At the DFT (PBEsol) level, hieratite (potassium fluorosilicate) (remark: doubtful) shows a directionally averaged hole effective mass (harmonic mean) of 5.450 m₀. According to r2SCAN+rVV10, Sr₂SiN₂Cl₂ in C2/m, no. 12 has a directionally averaged hole effective mass (harmonic mean) of 1.990 m₀, a Voigt–Reuss–Hill shear modulus of 16.95 GPa, an E_Hill of 45.09 GPa, a Poisson's ratio from the Hill-averaged bulk and shear moduli of 0.330 and a longitudinal wave velocity of the polycrystalline aggregate of 4.567 km/s. At the DFT (PBEsol) level, ScInNb₂O₈ in P2, no. 3 (shear strain of +4.5% between the [001] and [010] directions) (remark: doubtful) shows a directionally averaged hole effective mass (harmonic mean) of 2.496 m₀. According to rev-vdW-DF2, lead scandium tantalate (Pb₂ScTaO₆) in Pmm2, no. 25 (remark: doubtful) has a directionally averaged hole effective mass (harmonic mean) of 0.551 m₀. According to DFT (PBEsol), ZnCdSeTe in Pmm2, no. 25 (uniaxially strained by -2% along [010]) has a directionally averaged hole effective mass (harmonic mean) of 0.156 m₀, a strain energy of 2.080 meV atom⁻¹ and a uniaxial stress σ (positive in tension) of -1.153 GPa. Experiment gives GaSe (phase not stated) a hole mass of 0.5 m_e (density-of-states, approximate value, p-type, Hall constant). At the rev-vdW-DF2 level, gallium selenide (GaSe) in C2/m, no. 12 shows a directionally averaged hole effective mass (harmonic mean) of 0.286 m₀. According to LDA+U, ordered Hf₀.₇₅Ti₀.₂₅O₂ in C222, no. 21 (biaxial ε∥ = +1%, (001) plane) (remark: doubtful) has a directionally averaged hole effective mass (harmonic mean) of 2.815 m₀. According to LDA+U, hafnium silicate (HfSiO₄) in R3̄m, no. 166 has a directionally averaged hole effective mass (harmonic mean) of 0.931 m₀. According to DFT (PBE), InGa₂AlO₆ in Cm, no. 8 (uniaxially strained by -3% along [100]) (remark: doubtful) has a directionally averaged hole effective mass (harmonic mean) of 2.843 m₀. According to DFT (PBEsol), GaBN₂ in P3m1, no. 156 has a directionally averaged hole effective mass (harmonic mean) of 0.710 m₀, a Voigt–Reuss–Hill shear modulus of 137.8 GPa, an E_Hill of 348.2 GPa, an elastic stiffness constant C11 of 399.1 GPa and an elastic stiffness constant C12 of 162.8 GPa. According to DFT (PBE), ScGaAl₂N₄ in P3m1, no. 156 (biaxial ε∥ = -1.5%, (0001) plane) has a directionally averaged hole effective mass (harmonic mean) of 0.775 m₀. At the LAK level, In₆AlP₅As₂ in R3m, no. 160 (biaxial ε∥ = -1.5%, (0001) plane) shows a directionally averaged hole effective mass (harmonic mean) of 0.267 m₀. At the SCAN level, BaCaW₂O₈ in I4̄, no. 82 (remark: doubtful) shows a directionally averaged hole effective mass (harmonic mean) of 2.491 m₀. According to PBE+SOC, GeTeO₄ in Cmmm, no. 65 has a directionally averaged hole effective mass (harmonic mean) of 0.563 m₀. At the PBE+U level, TiGeO₄ in Pmn2₁, no. 31 shows a directionally averaged hole effective mass (harmonic mean) of 1.651 m₀. According to r2SCAN meta-GGA, MgZn₃SSe₃ in Pm, no. 6 has a directionally averaged hole effective mass (harmonic mean) of 0.377 m₀. According to WC, Bi₂S₂Te in I4₁md, no. 109 has a directionally averaged hole effective mass (harmonic mean) of 1.501 m₀. According to r2SCAN meta-GGA, a sheet of WMoTe4 (+1.6% biaxial strain in its plane) has a directionally averaged hole effective mass (harmonic mean) of 0.463 m₀, a strain energy of 5.948 meV atom⁻¹ and a mean in-plane 2D stress (positive = tensile) of 1.655 N/m. At the optB86b-vdW level, ordered Sn₀.₅Ge₀.₅S₂ in P3̄m1, no. 164 shows a directionally averaged hole effective mass (harmonic mean) of 0.638 m₀. According to rSCAN, ScCu₂InO₄ in C2/m, no. 12 (remark: doubtful) has a directionally averaged hole effective mass (harmonic mean) of 3.522 m₀. According to rev-vdW-DF2, W₂Mo₂SeTe₇ in P3m1, no. 156 (biaxial ε∥ = -1%, (0001) plane) (remark: doubtful) has a directionally averaged hole effective mass (harmonic mean) of 1.677 m₀. According to r2SCAN+rVV10, Sn2S3Se in Pm (+3% biaxial strain in the (100) plane) has a directionally averaged hole effective mass (harmonic mean) of 0.467 m₀, a strain energy of 18.99 meV atom⁻¹ and an average of the two in-plane principal stresses (tension taken as positive) of 4.075 GPa. At the DFT (PBEsol) level, Pb2ZrSnO6 in P4/mmm (remark: doubtful) shows a directionally averaged hole effective mass (harmonic mean) of 1.614 m₀. According to DFT (PBEsol), TeMoN3F3 in Cm (remark: doubtful) has a directionally averaged hole effective mass (harmonic mean) of 0.320 m₀.